formula & symmetry & case & experiment & functional & remark & surface energy [J/m2] \\
\hline
FeNi & R-3m & (10-10) face, 3.6 Å thick layer & - & DFT (PBEsol) & - & 2.63 \\
In2Al3As4Sb & R3m & (11-20) surface, 4.2 Å film & - & DFT (PBEsol) & - & 0.52 \\
karrooite (MgTi2O5) & Cmcm & (001) surface, 10.0 Å film & - & LDA+U & doubtful: it includes the strain energy of another functional's geometry & 1.73 \\
theta-Al2O3 & - & (100) face, 11.5 Å thick layer & Al2O3 (phase not stated): mean surface energy = 0.905 J/m² (polycrystal) & WC & doubtful: it includes the strain energy of another functional's geometry & 0.98 \\